Simulation summary

At the r2SCAN meta-GGA level, an O atom (bonded to 1 In, 1 Ga and 1 Zn; 3.09 Å from the defect) at an O vacancy with one H 2.4 Å away (charge -1; as H on metal; the missing O was bonded to 1 Ga and 2 Zn; the metals nearest to the vacant site are Zn at 1.5 Å, Ga at 1.6 Å, Zn at 1.6 Å, Zn at 3.5 Å and Ga at 3.6 Å) in low-density amorphous InGaZnO4 (5.24 g/cm³) (remark: such values missed their lab check; a learned potential made the glass; metals trap two of the electrons, and in HSE06 such forms are almost never as stable as charge +1) shows a ¹⁷O C_Q of 5.03 MHz and an EFG asymmetry parameter η of 0.22.

At the LAK on r2SCAN geometries level, an O atom (bonded to 2 Ga and 1 Zn; 2.93 Å from the defect) at interstitial H (charge -1; as H on metal; nearest metals Zn at 1.6 Å, Zn at 1.8 Å, Ga at 2.5 Å, Zn at 3.1 Å and Zn at 3.3 Å) in amorphous phase of In-Ga-Zn-O with 1:3:6 cation stoichiometry (remark: such values missed their lab check; a learned potential made the glass; usually not the lowest form at this charge) shows a ¹⁷O C_Q of 4.38 MHz.

At the HSE06 on r2SCAN geometries level, an O atom (bonded to 3 In and 1 Zn; 2.88 Å from the defect) at interstitial H (charge +1; as a hydroxyl; nearest metals In at 2.6 Å, Zn at 2.6 Å, In at 2.6 Å, In at 2.7 Å and In at 3.2 Å) in amorphous In-Zn mixed oxide with a molar In-to-Zn ratio of 1:1 (remark: such values missed their lab check; a learned potential made the glass) shows a ¹⁷O C_Q of -2.90 MHz.

At the HSE06 on r2SCAN geometries level, an O atom (bonded to 1 In and 2 Ga; 3.68 Å from the defect) at an O vacancy (charge +2; the missing O was bonded to 2 In and 1 Ga; nearest metals In at 2.3 Å, Ga at 2.7 Å, In at 2.8 Å, Ga at 3.1 Å and Ga at 3.3 Å) in amorphous phase of In-Ga-Zn-O with 1:4:1 cation stoichiometry (remark: such values missed their lab check; a learned potential made the glass) shows a ¹⁷O C_Q of 5.08 MHz.

At the LAK on r2SCAN geometries level, an O atom (bonded to 1 In and 2 Ga; 2.51 Å from the defect) at an O vacancy (charge +2; the missing O was bonded to 3 In and 1 Ga; nearest metals In at 2.3 Å, Ga at 2.4 Å, In at 2.5 Å, In at 3.2 Å and Ga at 3.5 Å) in amorphous In-Ga mixed oxide with a molar In-to-Ga ratio of 2:1 (remark: such values missed their lab check; a learned potential made the glass) shows a ¹⁷O C_Q of 4.80 MHz.

According to HSE06 on r2SCAN geometries, an O atom (bonded to 2 In and 1 Ga; 3.27 Å from the defect) at an O vacancy (charge 0; the missing O was bonded to 1 In and 2 Ga; nearest metals Ga at 1.2 Å, In at 2.2 Å, Ga at 2.6 Å, Ga at 2.8 Å and Ga at 3.5 Å) in amorphous In-Ga mixed oxide with a molar In-to-Ga ratio of 1:2 (remark: such values missed their lab check; a learned potential made the glass; the sign means little, as η is near 1) has a ¹⁷O C_Q of 4.47 MHz.

At the r2SCAN meta-GGA level, an O atom (bonded to 2 Ga and 1 Zn; 2.70 Å from the defect) at an O vacancy with one H 2.9 Å away (charge -1; as H on metal; the missing O was bonded to 3 Ga; the metals nearest to the vacant site are Ga at 1.5 Å, Ga at 1.6 Å, Ga at 2.1 Å, Ga at 3.1 Å and Ga at 3.5 Å) in amorphous Ga-Zn mixed oxide with a molar Ga-to-Zn ratio of 5:1 (remark: such values missed their lab check; a learned potential made the glass; metals trap two of the electrons) shows a ¹⁷O C_Q of 5.50 MHz and an EFG asymmetry parameter η of 0.66.

According to LAK on r2SCAN geometries, an O atom (of a hydroxyl; neighbours Ga at 1.87 Å (which has 4 O), Ga at 1.99 Å (5 O); H at 0.969 Å; 0.97 Å from the defect) at interstitial H (charge +1; as a hydroxyl; nearest metals Ga at 2.4 Å, Ga at 2.5 Å, Ga at 2.6 Å, Ga at 3.0 Å and Ga at 3.4 Å) in amorphous In-Ga mixed oxide with a molar In-to-Ga ratio of 1:5 (remark: such values missed their lab check; a learned potential made the glass; the sign means little, as η is near 1) has a ¹⁷O C_Q of -6.92 MHz and an EFG asymmetry parameter η of 0.95.

At the HSE06 on r2SCAN geometries level, an O atom (bonded to 1 In and 3 Zn; 3.04 Å from the defect) at an O vacancy (charge +2; the missing O was bonded to 2 In and 1 Zn; nearest metals Zn at 2.3 Å, In at 2.5 Å, In at 2.9 Å, Zn at 3.2 Å and In at 3.2 Å) in amorphous In-Zn mixed oxide with a molar In-to-Zn ratio of 5:1 (remark: such values missed their lab check; a learned potential made the glass) shows a ¹⁷O C_Q of -3.32 MHz.

According to LAK on r2SCAN geometries, an O atom (bonded to 1 Ga and 3 Zn at 1.86 to 2.09 Å) in amorphous Ga-Zn mixed oxide with a molar Ga-to-Zn ratio of 1:2 (pristine, quenched model 4) (remark: such values missed their lab check; a learned potential made the glass) has a ¹⁷O C_Q of -2.67 MHz.

At the r2SCAN meta-GGA level, an O atom (bonded to 2 Ga and 1 Zn; 3.19 Å from the defect) at an O vacancy holding one H (charge -1; as H on metal; the missing O was bonded to 2 Ga and 1 Zn; nearest metals Ga at 1.9 Å, Zn at 2.1 Å, Ga at 2.6 Å, Zn at 3.0 Å and Zn at 3.1 Å) in amorphous Ga-Zn mixed oxide with a molar Ga-to-Zn ratio of 1:1 (remark: such values missed their lab check; a learned potential made the glass; metals trap two of the electrons) shows a ¹⁷O C_Q of 4.66 MHz and an EFG asymmetry parameter η of 0.33.

According to HSE06 on r2SCAN geometries, an O atom (bonded to 1 In and 2 Ga; 2.98 Å from the defect) at an O vacancy (charge +2; the missing O was bonded to 2 In, 1 Ga and 1 Zn; nearest metals Ga at 2.1 Å, In at 2.3 Å, Zn at 2.6 Å, In at 3.1 Å and Zn at 3.3 Å) in amorphous phase of In-Ga-Zn-O with 1:2:1 cation stoichiometry (remark: such values missed their lab check; a learned potential made the glass) has a ¹⁷O C_Q of 5.91 MHz.

According to r2SCAN with semicore states, an O atom (bonded to 2 In and 2 Ga at 1.93 to 2.46 Å) in amorphous phase of In-Ga-Zn-O with 3:2:1 cation stoichiometry (pristine, quenched model 8) (remark: such values missed their lab check; a learned potential made the glass) has a ¹⁷O C_Q of 2.76 MHz.

According to r2SCAN meta-GGA, an O atom (bonded to 2 In and 1 Zn; 3.46 Å from the defect) at an O vacancy holding two H (charge +2; as one H on metal and a hydroxyl; the missing O was bonded to 3 In and 1 Zn; nearest metals Zn at 1.7 Å, In at 2.0 Å, In at 2.6 Å, In at 3.0 Å and In at 3.6 Å) in amorphous In-Zn oxide (In:Zn = 1:3) (remark: such values missed their lab check; a learned potential made the glass) has a ¹⁷O C_Q of 4.65 MHz and an EFG asymmetry parameter η of 0.19.

According to LAK on r2SCAN geometries, an O atom (bonded to 3 In and 1 Zn; 2.71 Å from the defect) at an O vacancy (charge +2; the missing O was bonded to 2 In and 2 Zn; nearest metals Zn at 2.1 Å, In at 2.4 Å, Zn at 2.5 Å, In at 2.7 Å and In at 3.2 Å) in amorphous In-Zn mixed oxide with a molar In-to-Zn ratio of 2:1 (remark: such values missed their lab check; a learned potential made the glass; the sign means little, as η is near 1) has a ¹⁷O C_Q of 2.48 MHz.

According to r2SCAN meta-GGA, an O atom (bonded to 1 Ga and 2 Zn; 2.98 Å from the defect) at an O vacancy (charge +2; the missing O was bonded to 2 Ga and 1 Zn; nearest metals Ga at 2.3 Å, Zn at 2.3 Å, Ga at 2.4 Å, Ga at 3.1 Å and Ga at 3.4 Å) in amorphous Ga-Zn mixed oxide with a molar Ga-to-Zn ratio of 2:1 (remark: such values missed their lab check; a learned potential made the glass; the sign means little, as η is near 1) has a ¹⁷O C_Q of -3.74 MHz and an EFG asymmetry parameter η of 0.92.